F trapped at a vacancy of Si in TiSi2 [Fddd] (F next to 2 Ti and 1 Si) was studied in r²SCAN, where its vibrational energy ħω of F in the fixed host (lowest of three modes) equals 22 meV, its vibrational energy ħω of F in the fixed host (middle of three modes) equals 30 meV and its vibrational energy ħω of F in the fixed host (highest of three modes) equals 38 meV.

Within r²SCAN, the fluorine interstitial in Pt [Fm-3m] (ground-state configuration, F adjacent to 4 Pt) (remark: run without spin, though r2SCAN would give the crystal moments) is found to have a vibrational energy ħω of F in the fixed host (lowest of three modes) of 41 meV, a vibrational energy ħω of F in the fixed host (middle of three modes) of 41 meV and a vibrational energy ħω of F in the fixed host (highest of three modes) of 41 meV.

Interstitial fluorine (F_{i}) diffusion in N1 W1 [Pm-3m] (at the rate-limiting saddle point for three-dimensional migration, F adjacent to 3 W and 3 N, while at equilibrium F replaces one N and pushes it off its site) was studied in r²SCAN, where its vibrational energy ħω of F in the fixed host (lower of two modes across the path) equals 88 meV and its vibrational energy ħω of F in the fixed host (higher of two modes across the path) equals 88 meV.

Within r²SCAN, interstitial fluorine (F_{i}) diffusion in N1 Ta1 [P-62m] (fluorine substitutes for and ejects a lattice nitrogen atom during migration, bottleneck saddle for 3D percolation, 4 Ta and 4 N around F, host N pushed off the lattice sites) is found to have a vibrational energy ħω of F in the fixed host (lower of two modes across the path) of 52 meV and a vibrational energy ħω of F in the fixed host (higher of two modes across the path) of 72 meV.

The V_N–F complex in N1 Zr1 [Fm-3m] (F adjacent to 6 Zr) was studied in r²SCAN, where its vibrational energy ħω of F in the fixed host (lowest of three modes) equals 28 meV, its vibrational energy ħω of F in the fixed host (middle of three modes) equals 28 meV and its vibrational energy ħω of F in the fixed host (highest of three modes) equals 28 meV.

Interstitial F in Ta [Im-3m] (most stable site, F next to 6 Ta) was studied in r²SCAN, where its vibrational energy ħω of F in the fixed host (lowest of three modes) equals 23 meV, its vibrational energy ħω of F in the fixed host (middle of three modes) equals 23 meV and its vibrational energy ħω of F in the fixed host (highest of three modes) equals 70 meV.

Within r²SCAN, interstitial fluorine (F_{i}) diffusion in Si1 Ti1 [Pnma] (at the highest-energy saddle point for 3D diffusion, F coordinated by 1 Si and 2 Ti) is found to have a vibrational energy ħω of F in the fixed host (lower of two modes across the path) of 55 meV and a vibrational energy ħω of F in the fixed host (higher of two modes across the path) of 57 meV.

Within r²SCAN, the V_Si–F complex in Ni1 Si1 [Pnma] (F adjacent to 3 Ni) is found to have a vibrational energy ħω of F in the fixed host (lowest of three modes) of 26 meV, a vibrational energy ħω of F in the fixed host (middle of three modes) of 28 meV and a vibrational energy ħω of F in the fixed host (highest of three modes) of 37 meV.

The V_Mo–F complex in Al1 Mo3 [Pm-3n] (F with 1 Al and 2 Mo neighbors) was studied in r²SCAN, where its vibrational energy ħω of F in the fixed host (lowest of three modes) equals 29 meV, its vibrational energy ħω of F in the fixed host (middle of three modes) equals 35 meV and its vibrational energy ħω of F in the fixed host (highest of three modes) equals 39 meV.

Within r²SCAN, the fluorine interstitial in Ti [P63/mmc] (ground-state configuration, F adjacent to 6 Ti) is found to have a vibrational energy ħω of F in the fixed host (lowest of three modes) of 40 meV, a vibrational energy ħω of F in the fixed host (middle of three modes) of 40 meV and a vibrational energy ħω of F in the fixed host (highest of three modes) of 44 meV.

The fluorine interstitial in Ru [P63/mmc] (ground-state configuration, F adjacent to 4 Ru) was studied in r²SCAN, where its vibrational energy ħω of F in the fixed host (lowest of three modes) equals 60 meV, its vibrational energy ħω of F in the fixed host (middle of three modes) equals 60 meV and its vibrational energy ħω of F in the fixed host (highest of three modes) equals 77 meV.

Within r²SCAN, the V_Ni–F complex in Al1 Ni3 [Pm-3m] (F with 1 Al and 2 Ni neighbors) (remark: run without spin, though r2SCAN would give the crystal moments) is found to have a vibrational energy ħω of F in the fixed host (lowest of three modes) of 21 meV, a vibrational energy ħω of F in the fixed host (middle of three modes) of 23 meV and a vibrational energy ħω of F in the fixed host (highest of three modes) of 40 meV.

Within r²SCAN, F trapped at a vacancy of Al in TiAlN2 [I41/amd] (F next to 1 Al and 2 Ti and 4 N, one Ti atom moved from its own site to a site of Al) is found to have a vibrational energy ħω of F in the fixed host (lowest of three modes) of 35 meV, a vibrational energy ħω of F in the fixed host (middle of three modes) of 60 meV and a vibrational energy ħω of F in the fixed host (highest of three modes) of 63 meV.

Within r²SCAN, the fluorine interstitial in Al2 Au1 [Fm-3m] (another low-energy configuration, F with 2 neighboring Al, 1.50 Å from the closest Al site of the perfect crystal) is found to have a vibrational energy ħω of F in the fixed host (lowest of three modes) of 8 meV, a vibrational energy ħω of F in the fixed host (middle of three modes) of 33 meV and a vibrational energy ħω of F in the fixed host (highest of three modes) of 66 meV.

Within r²SCAN, F migration by the interstitial mechanism in NbAl3 [I4/mmm] (at the highest saddle for diffusion in three dimensions, F next to 1 Al) is found to have a vibrational energy ħω of F in the fixed host (lower of two modes across the path) of 53 meV and a vibrational energy ħω of F in the fixed host (higher of two modes across the path) of 71 meV.

The fluorine interstitial in Al1 Os1 [Pm-3m] (lowest-energy site, F coordinated by 2 Al and 2 Os) was studied in r²SCAN, where its vibrational energy ħω of F in the fixed host (lowest of three modes) equals 32 meV, its vibrational energy ħω of F in the fixed host (middle of three modes) equals 34 meV and its vibrational energy ħω of F in the fixed host (highest of three modes) equals 61 meV.